Calculated properties

PF3 [Ama2]
functional: PBEsol+D3
remark: doubtful
reciprocal of the direction-averaged inverse hole effective mass: 6.567 m_0